First-principles data

orthorhombic AlInSi2Sr3 (Imm2) by SOGGA (remark: doubtful: it includes the strain energy of another functional's geometry) -> ΔE_f -0.39 eV/atom